Calculations on (1-ethyl-1,4-cyclohexadiene)(ethylbenzene)ruthenium adsorbed on a full inhibitor layer of trimethoxy(propyl)silane (bound by Si(nPr)(OMe)3 + H* → SiC5H13O2* + CH4O; 2.8 per nm²) on a-SiO2 slab with 4.1 surface OH per nm² (1.45 nm² supercell) with optB88-vdW//r2SCAN+rVV10 (remark: not checked against measurements; crowded by its periodic images; one patch of a glass that a learned potential made; the slab has a lower form) yield an E_ads of the molecule (negative = bound) of -0.91 eV. Calculations on a Zn atom (bonded to 4 O at 1.93 to 2.04 Å) in a-InGaZnO (In:Ga:Zn = 1:1:4) (undefected host, quenched structure no. 1) with r²SCAN (remark: such values missed their lab check; a learned potential made the glass) yield a nuclear quadrupole coupling constant C_Q of ⁶⁷Zn of 15.3 MHz and a quadrupole asymmetry parameter η of 0.67. Calculations on the gas-phase ion-pair formation e⁻ + SiCl2(PH3) → SiCl(PH3)⁺ + Cl⁻ + e⁻ with ωB97M-V//ωB97X-D3(BJ) (remark: not checked against measurements) yield a 0 K thermochemical limit for the reaction of 7.11 eV. Calculations on TiCl4 adsorbed on 4H-SiC(0001), with one OH on each top Si atom (coverage 1.02 per nm², intact) with r2SCAN+rVV10 (remark: an idealized termination) yield a slab deformation energy of 0.00 eV, an adsorbate strain energy (distortion/interaction analysis) of 0.00 eV, an interaction energy between the distorted adsorbate and distorted surface of -0.40 eV, an E_ads,nl (nonlocal dispersion part of the adsorption energy) of -0.30 eV, a ΔZPE of adsorption of 0.01 eV and a highest harmonic wavenumber of the adsorbate of 503 1/cm. With rev-vdW-DF2, we obtain for the elementary step Si(CH3)(CHCH2)* → SiCHCH2* + CH3* on θ-CuAl2(001) with Al termination a length of the breaking Si-C bond in the transition state of 2.49 Å, a TS imaginary mode frequency with a frozen slab (absolute value) of 183 1/cm, a net QTAIM charge on the adsorbate in the transition state of -2.30 e and an E_ZPE(TS) − E_ZPE(IS) of -0.05 eV. With r2SCAN+rVV10//rev-vdW-DF2, we obtain for MoOCl4* → MoCl4* + O* on the Si-terminated tetragonal MoSi2(112) surface (remark: the same calculation in rev-vdW-DF2 missed its lab check; the surface itself rearranges; an earlier saddle may be higher; it probably has a faster way to split; only an estimate, as no saddle converged; further bonds break past the saddle) an activation energy from the adsorbed reactant of 0.14 eV and an apparent activation barrier, referenced to the gas-phase reactant of -3.13 eV. With r2SCAN-D4//ωB97X-D3(BJ), we obtain for the appearance of H⁺ from gaseous IrHF under electron impact (co-products: IrF + 2 e⁻) (remark: not checked against measurements; includes a large, rough spin-orbit shift; a ground state's spin is unsure) a 0 K thermochemical limit for the reaction of 16.48 eV. With HSE06 (relaxed in HSE06), we obtain for nitrogen substituting for oxygen in amorphous InGaZnO4 with a low density of 5.53 g/cm³ (E_F at CBM, vs. ½N2 and ½O2, original O-site coordination: 1 Zn (1.96 Å) + 2 In (2.05, 2.07 Å)) (remark: a learned potential made the glass; not checked against measurements, and a related check on crystals missed; one site in one model) a formation energy in charge state 0 of 4.36 eV and a formation energy in charge state -1 of 3.75 eV. With harmonic transition-state theory on optB88-vdW//rev-vdW-DF2, we obtain for TiI4* + SiH3* -> TiI3* + SiH3I* on Si/Ti-terminated Ti5Si3 (0001) (remark: the same calculation in rev-vdW-DF2 missed its lab check on barriers; its magnetic state may differ from rev-vdW-DF2's; the program warned about an electronic state) a log10(k_f/s⁻¹) at 200 °C, per site at unit coverages of 0.5, a log10(k_f/s⁻¹) at 300 °C, per site at unit coverages of 2.5 and a log10(k_f/s⁻¹) at 400 °C, per site at unit coverages of 3.9. With ωB97M-V//PBE0-D3(BJ), we obtain for the gas-phase reaction Al(acac)Cl2 → Al(CH3)Cl2 + CH3C(O)CHCO (acac: acetylacetonate) (remark: not checked against measurements) an enthalpy change for the reaction at 298 K of 359.1 kJ mol⁻¹. Calculations on the reaction Hf(OtBu)4 → C16H35HfO4* + H* (by C-H scission; Hf(OtBu)4 = tetrakis(tert-butoxo)hafnium) at a full inhibitor layer of ethanol (bound by EtOH → C2H5O* + ½ H2; 5.7 per nm²) on clean Ru(0001) (in-plane cell area 1.57 nm², pressure of the gas 10 Pa) with transition-state theory on r2SCAN+rVV10 (remark: not checked against measurements; the inhibitors move aside, over an unknown barrier; with estimated vibrations) yield a k_B T² d ln k/dT for the reaction from the adsorbed state at 250 °C of 1.56 eV, a lg(A/s⁻¹) for the forward reaction of the adsorbed reactant, T = 250 °C of 11.4, a decadic logarithm of the rate coefficient in s⁻¹ for reaction out of the adsorbed state at 250 °C of -3.6, a common logarithm of the rate coefficient for the reverse process (per second) at 250 °C of 9.9 and a log10 of the reactive uptake coefficient at 250 °C of -17.1. With HSE06 on r2SCAN+rVV10 geometries, we obtain for polar orthorhombic (Pca21) Hf0.5Zr0.5O2 with Sc on 6.25% of the cation sites and compensating vacancies on 1.56% of the O sites ((001) film at -2% biaxial strain, one quasi-random Hf15Zr15Sc2O63 cell, lowest unconstrained path found for polarization reversal in 32 formula units) (remark: not checked against measurements; the path passes a structure below both polar states) an energy barrier for polarization reversal of 30.7 meV per formula unit. With r²SCAN, we obtain for the Σ53 (6-41)[11-2] symmetric tilt grain boundary in CsCl-type RuAl a minimum Al-Al distance of 2.65 Å, a minimum Al–Ru separation of 2.35 Å and a minimum Ru-Ru distance of 2.33 Å. Calculations on V_O near the interfaces of SiO2 on polar-terminated GaN (interface 1, GaN (0001) (Ga face)/amorphous SiO2, d = 0.7 Å into the SiO2, site bonded to 2 Ga + 1 Si atoms) with HISS (remark: one site in one model; the same calculation in HSE06 missed its lab check) yield a thermodynamic charge transition level ε(+2/0) referenced to the GaN valence band maximum of 2.23 eV and a thermodynamic charge transition level ε(0/-1) referenced to the GaN valence band maximum of 3.87 eV. With r2SCAN+rVV10, we obtain for Ag/Ta(110) surface alloy with 0.25 ML Ag in the top layer (remark: the added element's arrangement is assumed) a work function of 4.55 eV. Calculations on the krypton–tin neutral-atom pair in isolation (lowest-lying state found, measured from the free-atom dissociation limit) with scalar-relativistic MP2 (remark: not checked against measurements) yield an interatomic potential at 0.4 Å of 5127.2 eV, an interatomic potential at 0.45 Å of 3613.2 eV, an interatomic potential at 0.5 Å of 2627.9 eV, an interatomic potential at 0.6 Å of 1504.8 eV, an interatomic potential at 0.7 Å of 912.4 eV and an interatomic potential at 0.8 Å of 557.4 eV. With r2SCAN with semicore states, we obtain for a Ga atom (bonded to 4 O at 1.79 to 1.95 Å) in a-Ga-Zn-O (cation ratio Ga:Zn = 1:5) (undefected host, quenched structure no. 2) (remark: such values missed their lab check; a learned potential made the glass) a ⁷¹Ga C_Q of 31.8 MHz. With r2SCAN+rVV10, we obtain for a slab model of the orthorhombic Pbcn HfO2 (111) surface (free-standing, 5 cation layers) (O exchanged for NH on both surfaces at 2 per 48 Å² each, indexed to lattice parameters 4.9, 5.7 and 5.2 Å) (remark: not checked against measurements; it may have no barrier to the lower form; only metastable) a mean bond length of N bound to 4 cations (inside the film) of 2.16 Å and a mean Bader charge of N bound to 4 cations (inside the film) of -1.74 e. Calculations on wurtzite GaN co-doped with Ca (33.3% of cation sites) and Ta (16.7% of cation sites) (zero stress, single Ga24Ca16Ta8N48 SQS, homogeneous polarization switching via the nonpolar h-BN-like phase) with HSE06 on r2SCAN+rVV10 geometries (remark: not checked against measurements) yield an energy barrier for polarization reversal of 121.8 meV per formula unit. Calculations on phosphorus at an interstitial site in paratellurite (TeO2) with HSE06 (remark: this charge state isn't settled) yield a d_min(P–O), q = +5 of 1.52 Å, a d_min(P–O), q = +3 of 1.51 Å, a d_min(P–O), q = +1 of 1.54 Å and a d_min(P–O), q = -1 of 1.55 Å. With r2SCAN+rVV10, we obtain for a free-standing (011) film of 7 cation layers cut from polar orthorhombic (Pca21) Hf0.5Zr0.5O2 (polar axis c, Hf and Zr in alternate planes, bare) (remark: not checked against measurements; it may have no barrier to the lower form; only metastable) a polar displacement at the film centre normalised to bulk, projected on the bulk polarisation direction of 67 %, a magnitude of the in-plane cation off-centering relative to the anions at the slab center of 0.209 Å and a u_cation − u_anion at the slab center, projected on the normal pointing to the positive face of 0.070 Å. With r2SCAN+rVV10, we obtain for the reaction Hf(OtBu)4 → C16H35HfO4* + H* (by C-H scission; Hf(OtBu)4 = tetrakis(tert-butoxo)hafnium) at a full inhibitor layer of pyridine (bound by pyridine → C5H4N* + ½ H2; 4.7 per nm²), less one molecule per cell, on bare W(110) (1.48 nm² cell) (remark: the inhibitors move aside, over an unknown barrier) a reacting C-H distance at the transition state of 1.61 Å, a reacting H-W distance at the transition state of 1.84 Å and a reacting C-W distance at the transition state of 2.42 Å. With B2GP-PLYP-D3(BJ)//ωB97X-D3(BJ), we obtain for electron-attachment-induced OH loss from gas-phase Mo(OH)4 giving Mo(OH)3⁻ (remark: not checked against measurements; spin-contaminated) a 0 K thermochemical limit for the reaction of 2.94 eV. Calculations on Cl_O in a-HfO2 between ruthenium electrodes with (0001) surfaces (mixed Hf/Ru site (3 Hf, 1 Ru), 1.9 Å from the electrode's outermost plane at interface 1, 10.5×10¹³ cm⁻²) with PBEsol (remark: one site in one model; includes another atom's leaving its site; includes a wider rearrangement of the stack; not checked against measurements) yield an E_f(E_F,electrode) relative to molecular Cl2 and molecular O2 of 2.34 eV.